Calculated properties

Q: What does rev-vdW-DF2 give for orthorhombic iridium silicide IrSi2 (Cmce)?
A: The E_f is -0.48 eV atom⁻¹.

Q: What does Meep, on r²SCAN with the gap of HSE06 give for monoclinic bismuth gold oxide BiAuO2 (C2/c)?
A: The wire-grid polarisation extinction ratio for 248 nm light is 32.5 dB and the wire-grid transmission for the passed polarisation at 248 nm is 43 %.